Computed values

compound & space group & theory & mean nearest-neighbour (NN) spacing [angstrom] & Te-site bond distance averaged over the first neighbor shell [angstrom] \\
\hline
Tl$_3$SbTe$_3$ & R3m & PBEsol & 3.023 & 2.818 \\